DFT results

compound  symmetry  case  method  remark  surface energy [J/m²]
cubic CrSbSe (001)  P2₁3  9.4 Å film  PET-OMat-S (machine-learned potential)  -  0.59
Hf2NbAl  Cmcm  (010) surface, 9.9 Å film  DFT-HSE06  doubtful: it includes the strain energy of another functional's geometry  2.24
trigonal PdAuSb₂ (101̄0)  P3̄m1  11.1 Å film  DFT-PBEsol  -  0.69
orthorhombic Ta₅Ru₆Cu (001)  Immm  6.6 Å film  rev-vdW-DF2  doubtful: it includes the strain energy of another functional's geometry  2.87
monoclinic TaNb₆Mo₂ (001)  C2/m  9.2 Å film  DFT-r2SCAN  -  2.53
rhombohedral TiTaCN (112̄0)  R3m  6.1 Å film  DFT-HSE06  doubtful: it includes the strain energy of another functional's geometry  3.22
tetragonal TiW₂ (001)  I4/mmm  9.5 Å film  DFT-PBEsol  -  4.62
monoclinic KCl₂ (010)  C2/m  6.5 Å film  DFT-r2SCAN  -  0.32
monoclinic Sr₅Ca₂ (110)  C2/m  10.6 Å film  PET-OMAD-S (machine-learned potential)  -  0.41
Co2Sn3  P63/mmc  (0001) surface, 18.9 Å film  optB86b-vdW  doubtful: it includes the strain energy of another functional's geometry  0.90
monoclinic La₂Rh₂In₃ (100)  C2/m  4.7 Å film  r2SCAN+SOC  doubtful: it includes the strain energy of another functional's geometry  0.80
hexagonal MgTi₄InN₂ (112̄0)  P6̄m2  7.6 Å film  HISS  doubtful: it includes the strain energy of another functional's geometry  1.93
rhombohedral Au₂AgZn (112̄0)  R3̄m  5.8 Å film  DFT-r2SCAN  -  0.98
rhombohedral Sc₂AsTe (101̄0)  R3̄m  11.3 Å film  PET-OMat-S (machine-learned potential)  -  1.16
tetragonal CsAuC₂ (110)  P4/mmm  16.7 Å film  HSEsol  doubtful: it includes the strain energy of another functional's geometry  0.13
hexagonal KZnP (112̄0)  P6₃/mmc  8.1 Å film  HISS  doubtful: it includes the strain energy of another functional's geometry  0.58